Calculated properties

## monoclinic (P21/c) ZrO2 with Si on 6.25% of the cation sites and uncompensated vacancies on 3.12% of the O sites, stress-free, one quasi-random Zr30Si2O62 cell
r2SCAN+rVV10 results
remark: not checked against measurements
mean static permittivity (at fixed strain): 20.0
mean optical permittivity: 5.20
lowest principal static permittivity (at fixed strain): 16.3
middle principal static permittivity (at fixed strain): 19.7
highest principal static permittivity (at fixed strain): 24.0

## tetragonal (P42/nmc) ZrO2 with Er on 6.25% of the cation sites and compensating vacancies on 1.56% of the O sites, clamped to the polar phase's (111) plane at +2% biaxial strain, in its own lowest orientation, one quasi-random Zr30Er2O63 cell
DFT (LDA) results
remark: the same calculation in r2SCAN+rVV10 missed its lab check; the tetragonal cell is distorted, and is tetragonal only on average
mean static permittivity (at fixed strain): 34.2
static permittivity normal to the film (at fixed strain, with its fourfold axis at about 55° to the film's normal): 26.3
lowest principal static permittivity (at fixed strain): 21.5
middle principal static permittivity (at fixed strain): 32.7
highest principal static permittivity (at fixed strain): 48.4

## Ti-doped monoclinic HfO2 (P21/c) with 12.5% of cation sites substituted, stress-free, Hf28Ti4O64 SQS supercell, one configuration
DFT (r2SCAN) results
mean static permittivity (at fixed strain): 20.1
lowest principal static permittivity (at fixed strain): 15.7
middle principal static permittivity (at fixed strain): 21.2
highest principal static permittivity (at fixed strain): 23.5

## TiO2 in the rutile structure, (001) layer, -1% equibiaxial strain, P42/mnm monodomain, rutile aristotype axes a ≤ b, constant-strain conditions at 0 K
r2SCAN+rVV10 with PBEsol's Born charges and ε∞ results
remark: this method missed its lab check; functionals disagree over twofold along one direction; undoped rutile TiO2 comes out much too soft
mean static permittivity: 238
static permittivity normal to the film: 321
static permittivity along a: 196
static permittivity along b: 196
static permittivity along c: 321

## perovskite SrTiO3:Ca (4 Ca_Sr per 8 f.u.), one quasi-random cell, (110) film at -2% biaxial strain, space group Pm, pseudocubic axes a ≤ b, single domain at 0 K and fixed strain
DFT-PBEsol results
remark: the same calculation in r2SCAN+rVV10 missed its lab check; the perovskite cell's tilts and polarity may come from its cation order; for one orientation of the dopants; the cell is polar, so this may be a frozen ferroelectric's response; omits the quantum motion that keeps real SrTiO3 non-polar
mean static permittivity: 103
static permittivity normal to the film: 116
static permittivity along a: 178
static permittivity along b: 45.9
static permittivity along c: 84.2

## HfO2 with the monoclinic P21/c structure, Ba acceptors on 9.38% of the cation sublattice, O-site vacancies (4.69%) providing charge compensation, stress-free, Hf29Ba3O61 SQS supercell, one configuration
hybrid DFT (HSE06) results
mean static permittivity (at fixed strain): 18.4
lowest principal static permittivity (at fixed strain): 15.8
middle principal static permittivity (at fixed strain): 18.8
highest principal static permittivity (at fixed strain): 20.8

## tetragonal (P42/nmc) HfO2 with Al on 6.25% of the cation sites, Ti on 3.12% of the cation sites and compensating vacancies on 1.56% of the O sites, stress-free, one quasi-random Hf29Al2TiO63 cell
DFT (r2SCAN) results
remark: the same calculation in r2SCAN+rVV10 missed its lab check; the tetragonal cell is distorted, and is tetragonal only on average
mean static permittivity (at fixed strain): 28.7
lowest principal static permittivity (at fixed strain): 19.5
middle principal static permittivity (at fixed strain): 31.9
highest principal static permittivity (at fixed strain): 34.8

## m-phase ZrO2 with P21/c symmetry, -2% biaxial strain relative to the polar phase's (011) plane, lowest-energy orientation for this phase
DFT (LDA) results
remark: not checked against measurements
mean static permittivity (at fixed strain): 21.1
static permittivity normal to the film (at fixed strain, with its long axis at about 45° to the film's normal, its twofold axis in the film's plane and the normal within its acute angle): 19.5
mean optical permittivity: 5.27
lowest principal static permittivity (at fixed strain): 16.8
middle principal static permittivity (at fixed strain): 21.5
highest principal static permittivity (at fixed strain): 25.0

## lanthanum-doped ZrO2 in the polar Pca2_1 phase, La on 6.25% of cation sites with compensating V_O on 1.56% of O sites, (001) epitaxial film, 0% biaxial strain, alloy modeled by one Zr30La2O63 SQS
r2SCAN+rVV10 results
remark: not checked against measurements
mean static permittivity (at fixed strain): 26.2
static permittivity normal to the film (at fixed strain): 28.9
mean optical permittivity: 5.01
static permittivity along the long axis a (at fixed strain): 22.4
static permittivity along b (at fixed strain): 27.2
static permittivity along the polar axis c (at fixed strain): 28.9

## anatase cell of 8 TiO2 units with 2 Al and 1 Mo occupying Ti positions, lowest-energy config. found, zero-stress cell, s.g. Cm, ideal-anatase axes a ≤ b, monodomain, const. strain, 0 K
DFT (LDA) results
remark: the same calculation in r2SCAN+rVV10 missed its lab check
mean static permittivity: 29.9
static permittivity along a: 32.1
static permittivity along b: 34.6
static permittivity along c: 22.9

## HfO2 with the monoclinic P21/c structure, Er acceptors on 6.25% of the cation sublattice, O-site vacancies (1.56%) providing charge compensation, εxx = εyy = -2% referred to the polar phase's (111) plane, this phase's own lowest-energy orientation, one SQS realization, Hf30Er2O63
DFT (r2SCAN) results
remark: not checked against measurements; the monoclinic phase is strongly distorted
mean static permittivity (at fixed strain): 20.9
static permittivity normal to the film (at fixed strain, with its long axis at about 55° to the film's normal, its twofold axis at about 55° to the film's normal and the normal within its acute angle): 21.2
mean optical permittivity: 4.50
lowest principal static permittivity (at fixed strain): 16.0
middle principal static permittivity (at fixed strain): 20.3
highest principal static permittivity (at fixed strain): 26.3

## gadolinium-doped ZrO2 in the polar Pca2_1 phase, Gd on 12.5% of cation sites with compensating V_O on 3.12% of O sites, (001) epitaxial film, 0% biaxial strain, alloy modeled by one Zr28Gd4O62 SQS
r2SCAN+rVV10 results
remark: not checked against measurements; a more distorted form of the stress-free polar phase is lower
mean static permittivity (at fixed strain): 26.5
static permittivity normal to the film (at fixed strain): 32.7
mean optical permittivity: 4.88
static permittivity along the long axis a (at fixed strain): 20.8
static permittivity along b (at fixed strain): 26.1
static permittivity along the polar axis c (at fixed strain): 32.7

## calcium-doped Hf0.5Zr0.5O2 in the polar Pca2_1 phase, Ca on 3.12% of cation sites with compensating V_O on 1.56% of O sites, (111) epitaxial film, -1% biaxial strain, alloy modeled by one Zr16Hf15CaO63 SQS
r2SCAN+rVV10 results
remark: not checked against measurements
mean static permittivity (at fixed strain): 22.5
static permittivity normal to the film (at fixed strain): 23.4
mean optical permittivity: 4.84
static permittivity along the long axis a (at fixed strain): 19.5
static permittivity along b (at fixed strain): 23.5
static permittivity along the polar axis c (at fixed strain): 24.4

## Al/P co-doped tetragonal HfO2 (P42/nmc) with 6.25% Al and 6.25% P on the cation sites, stress-free, Hf28Al2P2O64 SQS supercell, one configuration
r2SCAN+rVV10 results
remark: this method missed its lab check; the tetragonal cell is distorted, and is tetragonal only on average
mean static permittivity (at fixed strain): 26.4
lowest principal static permittivity (at fixed strain): 18.8
middle principal static permittivity (at fixed strain): 28.3
highest principal static permittivity (at fixed strain): 32.0

## polar orthorhombic (Pca21) ZrO2 with Ce on 6.25% of the cation sites, (001) film at +2% biaxial strain, one quasi-random Zr30Ce2O64 cell
r2SCAN+rVV10 results
remark: not checked against measurements
mean static permittivity (at fixed strain): 28.9
static permittivity normal to the film (at fixed strain): 30.7
mean optical permittivity: 5.18
static permittivity along the long axis a (at fixed strain): 23.4
static permittivity along b (at fixed strain): 32.5
static permittivity along the polar axis c (at fixed strain): 30.7

## La/Ta co-doped tetragonal HfO2 (P42/nmc) with 6.25% La and 6.25% Ta on the cation sites, εxx = εyy = 0% referred to the polar phase's (001) plane, this phase's own lowest-energy orientation, one SQS realization, Hf28La2Ta2O64
DFT-PBEsol results
remark: the same calculation in r2SCAN+rVV10 missed its lab check; the tetragonal cell is distorted, and is tetragonal only on average
mean static permittivity (at fixed strain): 31.5
static permittivity normal to the film (at fixed strain, with its fourfold axis in the film's plane): 38.6
lowest principal static permittivity (at fixed strain): 19.7
middle principal static permittivity (at fixed strain): 34.3
highest principal static permittivity (at fixed strain): 40.5

## polar orthorhombic (Pca21) ZrO2 with Er on 12.5% of the cation sites and compensating vacancies on 3.12% of the O sites, stress-free, one quasi-random Zr28Er4O62 cell
DFT (LDA) results
remark: a more distorted form of the stress-free polar phase is lower
mean static permittivity (at fixed strain): 26.3
static permittivity along the long axis a (at fixed strain): 20.5
static permittivity along b (at fixed strain): 25.2
static permittivity along the polar axis c (at fixed strain): 33.3

## tetragonal (P42/nmc) HfO2 doped with 12.5 at.% Ce (cation basis), εxx = εyy = 0% referred to the polar phase's (001) plane, this phase's own lowest-energy orientation, one SQS realization, Hf28Ce4O64
DFT (LDA) results
remark: the same calculation in r2SCAN+rVV10 missed its lab check; the tetragonal cell is distorted, and is tetragonal only on average
mean static permittivity (at fixed strain): 39.6
static permittivity normal to the film (at fixed strain, with its fourfold axis in the film's plane): 41.3
lowest principal static permittivity (at fixed strain): 23.0
middle principal static permittivity (at fixed strain): 37.5
highest principal static permittivity (at fixed strain): 58.4

## monoclinic Hf0.5Zr0.5O2 (P21/c) with 6.25% of its metal sites occupied by Ge and 1.56% of its O sites empty, the vacancies being uncompensated, stress-free, Hf15Zr15Ge2O63 SQS supercell, one configuration
DFT (r2SCAN) results
remark: not checked against measurements
mean static permittivity (at fixed strain): 18.7
mean optical permittivity: 4.72
lowest principal static permittivity (at fixed strain): 16.1
middle principal static permittivity (at fixed strain): 19.1
highest principal static permittivity (at fixed strain): 20.9

## Te-doped anatase TiO2 (3 Te replacing Ti per 8 f.u.), single SQS, zero stress, space group P1, ideal anatase axes with a ≤ b, single domain at 0 K and constant strain
DFT-PBEsol results
remark: the same calculation in r2SCAN+rVV10 missed its lab check; the anatase cell is partly reconstructed; the cell is polar, so this may be a frozen ferroelectric's response
mean static permittivity: 34.6
static permittivity along a: 23.3
static permittivity along b: 32.3
static permittivity along c: 48.1

## holmium-doped tetragonal Hf0.5Zr0.5O2 (space group P42/nmc) with Ho on 6.25% of its cation sites and compensating vacancies on 1.56% of its O sites, stress-free, Hf15Zr15Ho2O63 SQS supercell, one configuration
DFT (r2SCAN) results
remark: the same calculation in r2SCAN+rVV10 missed its lab check
mean static permittivity (at fixed strain): 59.8
lowest principal static permittivity (at fixed strain): 20.5
middle principal static permittivity (at fixed strain): 67.5
highest principal static permittivity (at fixed strain): 91.5

## KTaO3 perovskite, (001) film at +2% biaxial strain, space group Amm2, pseudocubic axes a ≤ b, single domain at 0 K and fixed strain
r2SCAN+rVV10 with PBEsol's Born charges and ε∞ results
remark: this method missed its lab check; the cell is polar, so this may be a frozen ferroelectric's response; the soft mode is very sensitive to the pseudopotentials
mean static permittivity: 43.4
static permittivity normal to the film: 49.9
static permittivity along a: 40.1
static permittivity along b: 40.2
static permittivity along c: 49.9

## RP-type layered perovskite Sr2ZrO4, monodomain P42/ncm phase under (001) epitaxial strain of +2%, referred to ideal Ruddlesden-Popper axes a ≤ b, fixed-strain response at 0 K
DFT (LDA) results
remark: not checked against measurements
mean static permittivity: 23.5
static permittivity normal to the film: 13.4
static permittivity along a: 28.5
static permittivity along b: 28.5
static permittivity along c: 13.4

## monoclinic (P21/c) Hf0.5Zr0.5O2 with Al on 12.5% of the cation sites and F on 6.25% of the anion sites, stress-free, one quasi-random Hf14Zr14Al4O60F4 cell
r2SCAN+rVV10 results
mean static permittivity (at fixed strain): 17.6
lowest principal static permittivity (at fixed strain): 14.8
middle principal static permittivity (at fixed strain): 18.2
highest principal static permittivity (at fixed strain): 19.9

## Si-doped monoclinic Hf0.5Zr0.5O2 (P21/c) with 6.25% of cation sites substituted, εxx = εyy = -2% referred to the polar phase's (001) plane, this phase's own lowest-energy orientation, one SQS realization, Hf15Zr15Si2O64
r2SCAN+rVV10 results
remark: not checked against measurements; the monoclinic phase is strongly distorted
mean static permittivity (at fixed strain): 19.4
static permittivity normal to the film (at fixed strain, with its long axis along the film's normal and its twofold axis in the film's plane): 17.3
mean optical permittivity: 4.64
lowest principal static permittivity (at fixed strain): 16.4
middle principal static permittivity (at fixed strain): 18.5
highest principal static permittivity (at fixed strain): 23.5

## monoclinic (P21/c) Hf0.5Zr0.5O2 with Sr on 3.12% of the cation sites and compensating vacancies on 1.56% of the O sites, clamped to the polar phase's (111) plane at 0% biaxial strain, in its own lowest orientation, one quasi-random Zr16Hf15SrO63 cell
DFT (r2SCAN) results
remark: not checked against measurements; the monoclinic phase is strongly distorted
mean static permittivity (at fixed strain): 27.3
static permittivity normal to the film (at fixed strain, with its long axis at about 55° to the film's normal, its twofold axis at about 55° to the film's normal and the normal within its acute angle): 22.7
mean optical permittivity: 4.64
lowest principal static permittivity (at fixed strain): 16.9
middle principal static permittivity (at fixed strain): 24.7
highest principal static permittivity (at fixed strain): 40.4

## perovskite LaScO3, (001) film at +2% biaxial strain, space group P21/m, pseudocubic axes a ≤ b, single domain at 0 K and fixed strain
DFT-PBEsol results
remark: not checked against measurements
mean static permittivity: 35.8
static permittivity normal to the film: 29.4
static permittivity along a: 38.4
static permittivity along b: 39.6
static permittivity along c: 29.4

## LaLuO3 perovskite, single-domain P21/m film, (001) orientation, biaxial strain of -3%, a ≤ b in pseudocubic notation, fixed cell at 0 K
DFT (LDA) results
remark: not checked against measurements
mean static permittivity: 31.4
static permittivity normal to the film: 35.2
static permittivity along a: 21.0
static permittivity along b: 37.9
static permittivity along c: 35.2

## Ge-doped monoclinic ZrO2 (P21/c) with 6.25% of cation sites substituted, εxx = εyy = 0% referred to the polar phase's (111) plane, this phase's own lowest-energy orientation, one SQS realization, Zr30Ge2O64
r2SCAN+rVV10 results
remark: not checked against measurements; the monoclinic phase is strongly distorted
mean static permittivity (at fixed strain): 28.9
static permittivity normal to the film (at fixed strain, with its long axis at about 55° to the film's normal, its twofold axis at about 55° to the film's normal and the normal within its acute angle): 24.6
mean optical permittivity: 4.85
lowest principal static permittivity (at fixed strain): 18.4
middle principal static permittivity (at fixed strain): 26.6
highest principal static permittivity (at fixed strain): 41.6

## tetragonal (P42/nmc) ZrO2 with Si on 6.25% of the cation sites, clamped to the polar phase's (001) plane at -2% biaxial strain, in its own lowest orientation, one quasi-random Zr30Si2O64 cell
DFT (r2SCAN) results
remark: the same calculation in r2SCAN+rVV10 missed its lab check
mean static permittivity (at fixed strain): 36.0
static permittivity normal to the film (at fixed strain, with its fourfold axis in the film's plane): 44.1
lowest principal static permittivity (at fixed strain): 19.2
middle principal static permittivity (at fixed strain): 42.9
highest principal static permittivity (at fixed strain): 45.9

## polar orthorhombic (Pca21) HfO2 with Al on 12.5% of the cation sites and compensating vacancies on 3.12% of the O sites, (111) film at 0% biaxial strain, one quasi-random Hf28Al4O62 cell
DFT (LDA) results
remark: not checked against measurements; a more distorted form of the stress-free polar phase is lower
mean static permittivity (at fixed strain): 22.1
static permittivity normal to the film (at fixed strain): 23.8
mean optical permittivity: 4.91
static permittivity along the long axis a (at fixed strain): 18.4
static permittivity along b (at fixed strain): 23.1
static permittivity along the polar axis c (at fixed strain): 24.9

## tetragonal (P42/nmc) ZrO2 with Ba on 3.12% of the cation sites and compensating vacancies on 1.56% of the O sites, clamped to the polar phase's (001) plane at +1% biaxial strain, in its own lowest orientation, one quasi-random Zr31BaO63 cell
DFT (r2SCAN) results
remark: the same calculation in r2SCAN+rVV10 missed its lab check; the tetragonal cell is distorted, and is tetragonal only on average; linear only in small fields
mean static permittivity (at fixed strain): 38.5
static permittivity normal to the film (at fixed strain, with its fourfold axis in the film's plane): 41.8
lowest principal static permittivity (at fixed strain): 19.6
middle principal static permittivity (at fixed strain): 40.6
highest principal static permittivity (at fixed strain): 55.4